Simulation summary

* V2Pd (No. 129): PBEsol elastic tensor component C33 254.0 GPa, elastic tensor component C44 50.35 GPa, ν_VRH 0.372, longitudinal sound velocity vl (polycrystalline) 5.683 km/s, isotropic aggregate VS 2.567 km/s, Debye temperature from elastic constants 361.9 K
* NbRuNiAl (No. 119), neutral aluminum-on-nickel antisite (AlNi), 32-atom cell: r²SCAN+rVV10 electronic density of states near the Fermi level (within about 0.4 eV) 0.574 states/eV per atom
* ZrIn2Al (No. 139), neutral zirconium-on-indium antisite (ZrIn), 36-atom cell, from the pure elements: HSE06 (remark: doubtful: it includes the strain energy of another functional's geometry) ΔEf 0.7 eV
* Ge3Se5O (No. 1): HSE06 formation energy referenced to the P3121 phases of GeO2 and GeSe2 52.40 meV/atom
* ordered Hf0.5Ti0.5NbO4 (No. 6), selenium substituting for oxygen (SeO) (site 4 of 8), 1 in 16: PBEsol electronic density of states near the Fermi level (within about 0.4 eV) 0.176 states/eV per atom
* CrIr5 (No. 123), ruthenium substituting for iridium (RuIr) (site 2 of 3), 1 in 45: r2SCAN electronic density of states near the Fermi level (within about 0.4 eV) 0.897 states/eV per atom
* La2Pd4Zn3In (No. 115): TM electronic density of states near the Fermi level (within about 0.4 eV) 0.627 states/eV per atom
* SrNiCuGa (No. 160): HSE06 electronic density of states near the Fermi level (within about 0.4 eV) 0.411 states/eV per atom
* Cr2MnZnF8 (No. 12): r2SCAN (remark: not the ground state) computed widest band gap in the vicinity of the Fermi level 1.330 eV, computed energy separation between the highest filled and lowest empty states 1.330 eV
* CaZrTi2O7 (No. 5), neutral oxygen-site vacancy (VO) (site 4 of 4), 33-atom cell: HSE06 (remark: doubtful: the result may have an error that comes from the set-up or the analysis) average outward displacement of the defect's nearest neighbors -0.022 Å
* CaGa2As2O7 (No. 155), neutral arsenic-site vacancy (VAs), 36-atom cell: PBEsol total magnetization of the cell 3 Bohr magnetons, largest local spin magnetic moment μ_spin 0.540 Bohr magnetons
* TiCoGe, (10-10) surface slab, about 10 Å thick (on the ordered crystal's own axes), with Pd for the outermost Co: LDA electronic density of states near the Fermi level (within about 0.2 eV) 0.889 states/eV per atom
* Ga8BiSe7 (No. 164), middle pair: rVV10 (remark: doubtful: the cell, or its vacuum, may be too small for this result) binding energy Eb of the defect pair (negative for attraction) -0.138 eV
* Sn2Mo2S7Te (Cm), Se substituting for S (site 4 of 5), 1 in 28: HSE06 ΔE_sub 0.3 eV
* ordered Hf0.5Zr0.5SSe, fluorine substituting for sulfur (FS) (next to 2 Hf and 1 Zr) in a sheet, 1 in 12: HSE06 (remark: doubtful: it includes the strain energy of another functional's geometry) ΔE_sub -1.6 eV
* CsYZnTe3 (No. 63), arsenic substituting for tellurium (AsTe) (6-fold site), 1 in 18: HSE06 ΔE_sub 2.2 eV